{"formula": "BuSH adsorbed on amorphous SiO2 with 4.1 OH per nm²", "case": "non-dissociative adsorption, θ = 0.69 nm⁻²", "xc": "r2SCAN+rVV10", "remark": "this method missed its lab check; one small patch, and a learned potential made the glass; the surface is metastable, as it has a lower form", "adsorption energy (negative if bound) [eV]": -0.94}